- Zn3Ni2IrZr3 in P-62m, Mn replacing Ni, 1-in-6 replacement: PBEsol density of states within about 0.4 eV of the Fermi level 0.743 states/eV per atom
- Ba2MgCu3Sb4 in C222: BEEF-vdW density of states within about 0.4 eV of the Fermi level 0.163 states/eV per atom
- Hf2CoNiSi2 in R3m: PBEsol density of states within about 0.4 eV of the Fermi level 1.025 states/eV per atom, spin polarisation near the Fermi level -9.15 %, largest spin moment on one atom 0.284 μB
- RhBa6Sb2 in P31m: PBEsol density of states within about 0.4 eV of the Fermi level 0.849 states/eV per atom
- Bi3Sn3Cu4Au2 in P3m1, Pt replacing Au (next to 6 Bi and 2 Cu), 1-in-6 replacement: SOGGA density of states within about 0.4 eV of the Fermi level 0.417 states/eV per atom
- MoNb14Ta in P4/mmm, neutral Nb vacancy defect (site 2 of 5), cell size N_atoms = 32: PBEsol density of states within about 0.4 eV of the Fermi level 1.237 states/eV per atom
- B1 InP: WC+SOC density of states within about 0.4 eV of the Fermi level 0.461 states/eV per atom
- Ga4Ti2Sc in I4/mmm, neutral Sc on the Ga site, cell size N_atoms = 28: HSE06 density of states within about 0.4 eV of the Fermi level 0.548 states/eV per atom
- AlZnMg6 in P3m1: PBEsol density of states within about 0.4 eV of the Fermi level 0.398 states/eV per atom
- CdPb2S2Se in I4/mmm, P replacing S, P doping level: 25%: PBEsol density of states within about 0.4 eV of the Fermi level 0.205 states/eV per atom
- Cr2W3N5 in P-6m2, neutral N vacancy defect (next to 6 W), cell size N_atoms = 40: PBEsol density of states within about 0.4 eV of the Fermi level 0.620 states/eV per atom
- Cu2GeS3 in Imm2: rev-vdW-DF2 density of states within about 0.4 eV of the Fermi level 0.132 states/eV per atom
- In4Ni2Sc3 in P-6, neutral Ni vacancy defect (9-fold site), cell size N_atoms = 27: BEEF-vdW density of states within about 0.4 eV of the Fermi level 0.538 states/eV per atom
- Hf3Zn3N in Fd-3m, Sr substituting for Hf, 1 in 12: optB88-vdW (remark: doubtful: the average over energy may be far from the value at the Fermi level itself, and can even change the other way) density of states within about 0.4 eV of the Fermi level 0.570 states/eV per atom
- Ag7Cu2 in R-3, Cd substituting for Cu, 1 in 8: r2SCAN (remark: doubtful) density of states within about 0.4 eV of the Fermi level 0.235 states/eV per atom
- CoFeCuGe2 in P2/c, Ni replacing Cu, 1-in-6 replacement: PBEsol density of states within about 0.4 eV of the Fermi level 0.680 states/eV per atom
- ZrTiPd2Cu2Al2 in P-4m2, Sc substituting for Ti, 1 in 4: HSE06 density of states within about 0.4 eV of the Fermi level 0.356 states/eV per atom
- Mo2CrRuN4 in P3m1, neutral Ru vacancy, 32-atom cell: r2SCAN-L density of states within about 0.4 eV of the Fermi level 0.530 states/eV per atom
- Ru4GeSi3 in P4/mmm: HSE06 density of states within about 0.4 eV of the Fermi level 0.105 states/eV per atom
- HfV2Mo3Si3 in Amm2: BEEF-vdW density of states within about 0.4 eV of the Fermi level 0.721 states/eV per atom, energy of mixing from HfMoSi and VMoSi in the P-62m structure 26.06 meV/atom
- WSi5C6 in Pmm2, neutral W vacancy, 48-atom cell: GFN1-xTB (tight binding) density of states within about 0.4 eV of the Fermi level 0.196 states/eV per atom
- RuY8 in P-62m, neutral He in an interstitial position, cell size N_atoms = 27: PBEsol density of states within about 0.4 eV of the Fermi level 1.187 states/eV per atom
- BiLa14Mg in P4/mmm, neutral La vacancy defect (site 3 of 5), cell size N_atoms = 32: HSE06 density of states within about 0.4 eV of the Fermi level 1.167 states/eV per atom
- Pt2SrO6 in P-31m, neutral O vacancy defect, cell size N_atoms = 27: optB88-vdW density of states within about 0.4 eV of the Fermi level 0.739 states/eV per atom
- PdLaSi in P213: HSE06 density of states within about 0.4 eV of the Fermi level 0.417 states/eV per atom, shear modulus (Hill average) 28.39 GPa, Young's modulus (Hill average) 77.45 GPa, elastic constant C11 119.1 GPa, elastic constant C12 83.06 GPa, elastic constant C44 38.49 GPa
- CuAgYLa in F-43m: mBEEF density of states within about 0.4 eV of the Fermi level 0.731 states/eV per atom
- ZnZr5 in P4/mmm, In replacing Zn, In doping level: 25%: r2SCAN density of states within about 0.4 eV of the Fermi level 1.117 states/eV per atom
- BiCuSr in P-6m2, Sn replacing Bi, 1-in-8 replacement: optB88-vdW (remark: doubtful) density of states within about 0.4 eV of the Fermi level 0.281 states/eV per atom
- Al3Cu2 in P-3m1: r2SCAN density of states within about 0.4 eV of the Fermi level 0.231 states/eV per atom
- VFe4Ga3 in I4/mmm, neutral Ga-on-Fe antisite, 32-atom cell: PBEsol density of states within about 0.4 eV of the Fermi level 0.812 states/eV per atom, net spin moment of the cell 0.000 μB, largest spin moment on one atom 0.000 μB
- Ga4Co3Fe in P4/mmm, Al replacing Ga (next to 4 Co and 4 Fe), Al doping level: 25%: HSE12 density of states within about 0.4 eV of the Fermi level 0.233 states/eV per atom, spin polarisation near the Fermi level -27.66 %, net spin moment of the cell 6.757 μB, largest spin moment on one atom 2.706 μB
- CuPdAsO in P4/nmm: WC density of states within about 0.4 eV of the Fermi level 0.545 states/eV per atom